Re2BC (P-3m1) by r2SCAN => formation energy -0.18 eV per atom
Rb2SnO3 (Cmcm) by HSE06 => formation energy -1.57 eV per atom
SrPdIn2 (Cmcm) by r2SCAN => formation energy -0.70 eV per atom
Li3Ba3LaSm2O9 (C2221) by r2SCAN+rVV10 => formation energy -3.01 eV per atom
Ce2AsO2 (Pnma) by r2SCAN => formation energy -2.92 eV per atom
SrCa2Sn2O7 (Cmc21) by r2SCAN+rVV10 => formation energy -2.67 eV per atom
Sn5V6O24 (R3) by r2SCAN => formation energy -2.21 eV per atom
La6(NH2)2As5 (C2/m) by rev-vdW-DF2 => formation energy -1.14 eV per atom
NiCu11Ge4 (P21/m) by HSE06 => formation energy -0.05 eV per atom
clathrate-II CsNa2Si17 by r2SCAN => formation energy -0.05 eV per atom
Hf5N6 (C2/m) by r2SCAN => formation energy -1.89 eV per atom
Zn4Be6Ge3Si7N20 (Pc) by HSE06 => formation energy -0.91 eV per atom